DFT results

| Formula | Symmetry | Functional | Theoretical band gap Eg [eV] |
|---|---|---|---|
| sodium magnesium antimonide (NaMgSb) | P4/nmm | hybrid DFT (HSE06) | 1.59 |
| zinc manganese oxide (ZnMn3O4) | P3m1 | r²SCAN+U | 0.74 |
| Lu2Hf2O7 | Ama2 | hybrid DFT (HSE06) | 5.29 |
| BeB5P3 | P-42m | DFT-PBE | 0.00 |